Simulation summary

GGA-PBE run on Pt4SiGe3 in Pm finished: electronic density of states near the Fermi level (within about 0.2 eV) = 0.458 states/eV per atom
GGA-PBE run on Gd2CoGa4Al4 in P4/mmm, shear strain of +2.4% between the [110] and [001] directions finished: electronic density of states near the Fermi level (within about 0.4 eV) = 0.420 states/eV per atom, spin polarisation near the Fermi level = -18.80 %, largest on-site spin moment = 6.778 Bohr magnetons, strain energy per atom = 1.861 meV atom⁻¹, shear stress σs = 1.364 GPa
r²SCAN run on Cu3Fe3MoO8 in R-3m finished: net magnetization = 1.0 μB per atom
GGA-PBEsol run on MgPbO2, two-dimensional structure (remark: doubtful) finished: VBM depth below vacuum = 4.7 eV